Computed values

* Si: the Si(001) surface with 4 Ge added, structure 270fe0: DFT (r2SCAN) E<sub>rel</sub> (start = 0) -0.51 eV